At the LDA level, SnPBr [P3m1] shows a theoretical lowest direct bandgap of 1.073 eV.

According to GGA-PBEsol, GeSi5N8 [R-3m] (-3% biaxial strain in the (0001) plane, other dimensions held) has a minimum optical phonon frequency ω_min at the Γ point (imaginary modes negative) of 233.0 cm^-1, an orientationally averaged electronic relative permittivity εr,∞ of 5.369, a n∞ (orientational average) of 2.317 and a signed birefringence (nε − nω) of 0.067.

According to GGA-PBE, CuGaAsBr [I212121] (uniaxial strain ∥ [100]: -1.5%) has a strain energy per atom of 0.605 meV per atom and a longitudinal stress in uniaxial tension (+) or compression (−) of -0.498 GPa.

At the GGA-PBE level, ordered GaAs0.25Sb0.75 [Cmmm] shows a formation energy from the elements of 0.13 eV atom⁻¹.

According to GGA-PBE, lithium cesium chromate (CsLiCrO4) [F-43m] has an average volume per atom of 19.9 Å³/atom.

At the PBE+D3(BJ) level, cupric selenide (CuSe) [P4/nmm] shows a N(E) within ~0.2 eV of EF of 0.680 states/eV per atom, a mean carrier speed at the Fermi energy of 4.461 10⁵ m/s and an energy per atom referenced to the P63/mmc structure of 25.15 meV per atom.

According to GGA-PBE, cadmium metastannate (CdSnO3) [C2/m] (under biaxial strain of -3% in the (001) plane) has an average volume per atom of 13.5 Å³/atom.

According to r²SCAN, Hf3TiO8 [P2/m] (at 1.5 GPa) has a largest Hf–ligand distance in the first coordination shell of 2.076 angstrom and a relative volume change of -0.639 %.

At the rev-vdW-DF2 level, K2Sn2PSb [P3m1] shows a C13 of 15.24 GPa, a C33 of 34.77 GPa, a C44 of 16.01 GPa, a VRH Poisson's ratio of 0.242, a longitudinal sound velocity vl (polycrystalline) of 3.428 km/s and a polycrystalline transverse sound velocity of 2.001 km/s.

According to LDA, Li4PbSe2I2 [P4/mmm] has an electron effective mass m* of 0.27 mₑ.

According to LDA, SnBi2Se4 [Cmme] (remark: doubtful: it includes the strain energy of another functional's geometry) has a total energy with respect to the I-4m2-ordered phase of -2.166 meV per atom.

According to LAK, MnCo [P4/mmm] (in the MnPd lattice) (remark: doubtful: it relaxed to a cell whose proportions differ from the given one's by over 8%) has a N(E) within ~0.4 eV of EF of 0.624 states/eV per atom, a degree of spin polarisation around EF of -19.20 % and a highest spin moment of any atom of 4.270 Bohr magnetons.

According to GGA-PBEsol, ZrSi3C2Ge2 [R3m] (P = 2.5 GPa) (remark: doubtful) has a N(E) within ~0.2 eV of EF of 0.378 states/eV per atom.

At the MACE-MPA-0 (machine-learned potential) level, Pb2SiC [Cm] shows a bulk modulus of 32 GPa.

According to LDA, CaFCl [P4/nmm] (under biaxial strain of +1.5% in the (001) plane) has a minimum optical phonon frequency ω_min at the Γ point (imaginary modes negative) of 145.7 cm^-1, an orientationally averaged electronic relative permittivity εr,∞ of 3.239, a n∞ (orientational average) of 1.800 and a signed birefringence (nε − nω) of -0.032. When unstrained CaFCl (rorisite, P4/nmm) is measured, the refractive index is 1.635 (at 589 nm, along c).

According to PET-OMAD-S (machine-learned potential), ordered Si0.5Ge0.5 [P63mc] (under biaxial strain of -4.5% in the (11-20) plane) has an average volume per atom of 20.1 Å³/atom.

According to PBE+D3(BJ), chalcostibite copper antimony disulphide (+1.6% biaxial strain in (001), no Poisson relaxation) has a hole effective mass (harmonic mean over directions) of 3.374 mₑ.

At the MS2 level, potassium hexachloroniobate(V) (KNbCl6) [F-43m] (remark: doubtful) shows an electron effective mass m* of 1.66 mₑ.

At the LDA level, TiTeSe [P3m1] (in the PdTeSe lattice) shows a mean carrier speed at the Fermi energy of 2.271 10⁵ m/s.

At the EAM (force field) level, AgCuAl [C2/m] (+3% biaxial strain in (001), no Poisson relaxation) (remark: doubtful: it relaxed to a cell whose proportions differ from the given one's by over 8%) shows a strain energy per atom of 21.79 meV per atom and a direction-averaged in-plane stress σip (positive for tension) of 6.908 GPa.

At the PBE+D3(BJ) level, PtSSe [C2/m] (+4.5% biaxial strain in (010), no Poisson relaxation) shows a strain energy per atom of 32.36 meV per atom and a direction-averaged in-plane stress σip (positive for tension) of 5.523 GPa.

According to revPBE, Ti5S8 [C2/m] has a N(E) within ~0.4 eV of EF of 0.582 states/eV per atom.

According to GGA-PBE, LaIrGe [I41md] has a N(E) within ~0.2 eV of EF of 0.524 states/eV per atom.

At the GGA-PBE level, Y4MgZnSe8 [F-43m] (P = 1 GPa) shows a unit cell dimension a of 11.54 angstrom, a crystallographic density Dx of 4.660 g/cm^3, a mean nearest-neighbor separation of 2.635 angstrom, a shortest Mg–neighbor distance in the first coordination shell of 2.581 angstrom, a largest Mg–ligand distance in the first coordination shell of 2.581 angstrom and a relative volume change of -1.793 %.